- hydrogen interstitial in melt-quenched amorphous InGaZnO4 (3 K/ps), q = -1, O–H group with O–Ga = 1.91, 1.93 Å and H···O = 2.13 Å to the next O: r2SCAN meta-GGA (remark: a learned potential made the glass; this method's wavenumbers just missed their lab check) harmonic O-H stretch wavenumber 3484 cm-1, O-H bond length 0.980 Å, Bader charge of H 0.61 e